{"formula": "monoclinic Zr2Cu(110) slab", "sg": "C2/m, No. 12", "case": "6.0 Å thick layer", "xc": "r2SCAN+D3(BJ)-ATM", "theoretical E_gap [eV]": 0.0, "measured": "bulk Zr2Cu (I4/mmm): band gap = 0 eV (a metal, no gap)"}
{"formula": "monoclinic LaCN2Cl(010) slab", "sg": "P2_1/m, No. 11", "case": "4.0 Å thick layer", "xc": "SevenNet-0 (machine-learned potential)", "surface energy per unit area [J/m²]": 0.3}
{"formula": "trigonal Al2V3TiC2(11-20) slab", "sg": "P3m1, No. 156", "case": "4.4 Å thick layer", "xc": "revPBE", "remark": "doubtful: it includes the strain energy of another functional's geometry", "surface energy per unit area [J/m²]": 2.6}
{"formula": "rhombohedral ordered Sn0.5Ge0.25Si0.25", "sg": "R3m, No. 160", "xc": "GGA-PBE", "V/N [Å³/atom]": 29}
{"formula": "monoclinic ordered Ta0.5Nb0.5Al3", "sg": "C2/m, No. 12", "case": "neutral tantalum-on-aluminum antisite (Ta_Al) (next to 8 Al, 2 Nb and 2 Ta), supercell size: 24 atoms", "xc": "GGA-PBEsol", "electronic density of states near the Fermi level (within about 0.4 eV) [states/eV per atom]": 0.293}
{"formula": "tetragonal TiTa2C3(110) slab", "sg": "I4/mmm, No. 139", "case": "8.8 Å thick layer", "xc": "GGA-PBEsol", "remark": "doubtful", "work function φ [eV]": 3.7}
{"formula": "antifluorite Rb2S", "sg": "Fm-3m", "case": "(111) surface, 4.5 Å film", "xc": "HSE06@PBE", "theoretical E_gap [eV]": 2.5}
{"formula": "triclinic Sn2SiGeO8", "sg": "P1, No. 1", "xc": "GGA-PBEsol", "formation energy from the elements [eV atom⁻¹]": -1.9}
{"formula": "monoclinic arsenic selenide (As2Se3)", "sg": "C2/m, No. 12", "case": "two-dimensional crystal, 2L", "xc": "HSE06@PBE", "theoretical E_gap [eV]": 1.2, "measured": "bulk As2Se3 (amorphous): optical gap = 1.7 eV (optical absorption edge)"}
{"formula": "CsCl-type MgAu(110) slab", "case": "9.2 Å thick layer", "xc": "DFT-LDA", "electronic density of states near the Fermi level (within about 0.2 eV) [states/eV per atom]": 0.316}
{"formula": "InCu2La", "case": "(110)-oriented slab, thickness ≈ 7 Å", "xc": "revPBE", "electronic density of states near the Fermi level (within about 0.2 eV) [states/eV per atom]": 0.665}
{"formula": "orthorhombic NiFe5(010) slab", "sg": "Cmmm, No. 65", "case": "7.8 Å thick layer", "xc": "GGA-PBE", "work function φ [eV]": 4.6}
{"formula": "trigonal MoTaN2", "sg": "P-3m1, No. 164", "xc": "PET-OMat-S (machine-learned potential)", "V/N [Å³/atom]": 10}
{"formula": "monoclinic Zn8Se2TeS5", "sg": "Pm, No. 6", "xc": "Stillinger-Weber (force field)", "arithmetic mean of the Voigt and Reuss shear moduli [GPa]": 33.81, "isotropic Young's modulus in the Voigt–Reuss–Hill (VRH) scheme [GPa]": 89.51, "maximum zone-centre phonon frequency ω_max of the modelled cell [cm⁻¹]": 444.7, "alloy formation enthalpy from the R3m parent compounds Zn4SeTe3 and Zn4SeS3 [meV atom⁻¹]": 23.65, "Poisson's ratio (Hill)": 0.324, "vL (polycrystal) [km s⁻¹]": 5.306}
{"formula": "monoclinic VScB2(010) slab", "sg": "P2_1/m, No. 11", "case": "7.6 Å thick layer", "xc": "GGA-PBEsol", "work function φ [eV]": 3.6}
{"formula": "α-silicon nitride", "case": "gallium-for-silicon substitution (Ga_Si) (site 2 of 2), on 1 of 12 sublattice sites", "xc": "DFT-LDA", "remark": "doubtful: it includes the strain energy of another functional's geometry", "energy of substitution [eV]": 3.7}
{"formula": "Janus PtSSe", "case": "two-dimensional crystal, 3L", "xc": "r2SCAN meta-GGA", "remark": "doubtful: so small a gap may close between the k-points", "theoretical E_gap [eV]": 0.0}
{"formula": "K3TlCl4", "sg": "Pm-3m", "xc": "SevenNet-l3i5 (machine-learned potential)", "shear sound speed (polycrystalline) [km s⁻¹]": 1.725, "Debye characteristic temperature from elastic data [K]": 177.6}
{"formula": "Co2Fe3", "case": "(0001)-oriented slab, parent-cubic {111} orientation, with a thickness of about 8 Å", "xc": "PW91", "theoretical E_gap [eV]": 0.0}
{"formula": "HfSiC2", "sg": "P3m1", "case": "(11-20) surface, 10.0 Å film", "xc": "DFT-LDA", "surface energy per unit area [J/m²]": 1.6}
{"formula": "tetragonal CrTi3N4", "sg": "P4/mmm, No. 123", "xc": "WC", "total magnetic moment per atom [μB per atom]": 0.3}
{"formula": "lithium fluoride (LiF)", "case": "(110) facet, 15.6 Å thick layer", "xc": "r2SCAN meta-GGA", "ionization energy [eV]": 7.6, "measured": "LiF (Fm-3m): ionisation energy = 12 eV (approximate value, top of F 2p valence band)"}
{"formula": "WSSe", "sg": "R3m", "case": "sheet, 1 layer", "xc": "DFT-LDA", "cleaving energy [J/m²]": 0.2}
{"formula": "orthorhombic ordered Ge0.7Si0.3", "sg": "Imm2, No. 44", "xc": "GGA-PBE", "me* [m₀]": 0.13}